Formula; Symmetry; System; Theory; Result
BaSrMg2 (0 1 0) surface; Cm; thickness t = 6.1 Å; GGA-PBE; density of states within about 0.2 eV of the Fermi level 1.355 states/eV per atom
cesium triiodide (0 1 0) surface; Pnma; thickness t = 10.2 Å; r²SCAN+rVV10; electron affinity 3.78 eV
PtCu5 (10-10) surface; P-3m1; thickness t = 4.5 Å; GGA-PBEsol; "mean distance to the nearest neighbour 2.447 Å; distance between the film's outermost nuclei 3.318 Å; shortest distance between two atoms 2.400 Å"
D022 niobium trialuminide; -; Hf_Nb, site fraction 1/9; LDA; substitution energy 0.24 eV